First-principles data

DFT-PBE predicts that the HfZrO4(110) surface (I4_1/a) (3.6 Å slab) has an ionisation energy of 5.99 eV. DFT-PBE predicts that the FeNiGeSi(100) surface (P2_1) (9.1 Å slab) (remark: doubtful) has a mean nearest-neighbour (NN) spacing of 2.356 angstrom, a height difference between the highest and lowest nuclei in the film of 7.667 angstrom and a closest atom–atom distance of 2.308 angstrom. DFT (LDA) predicts that the Hg2SSe(11-20) surface (P3m1) (4.3 Å slab) has an ionisation energy of 5.75 eV. PET-OMAD-S+D3(BJ) (machine-learned potential) gives Zn at the Cd position (4-fold site) in CdSc2O4 (R3m) (1/4 substitution) a ΔE_sub of -0.74 eV. LAK predicts that the cubic BAs(110) surface (10.1 Å slab) has a calculated band gap of 0.82 eV. Experimentally, BAs (cubic, F-43m) has a band gap of 2.1 eV (single crystal, (110) face, approximate, interior of cleaved surface, p-type, possible tip-induced band bending, scanning tunnelling spectroscopy). MS2 gives Ti2TaNbO8 (Immm) (remark: doubtful: it includes the strain energy of another functional's geometry) a mixing enthalpy with respect to Cmmm TiTaO4 and Cmmm TiNbO4 of -4.774 meV atom⁻¹. WC predicts that the Cu3Ti-type Cu3Sn(100) surface (6.4 Å slab) has a surface energy per unit area of 1.37 J/m2. DFT (r2SCAN) predicts that MnCdV2O7 (C2) (remark: not the ground state) has a longitudinal sound velocity v_l (polycrystalline) of 5.585 km/s, a transverse acoustic velocity v_T in polycrystalline form of 2.660 km/s and a θ_D from the mean sound velocity of 376.8 K.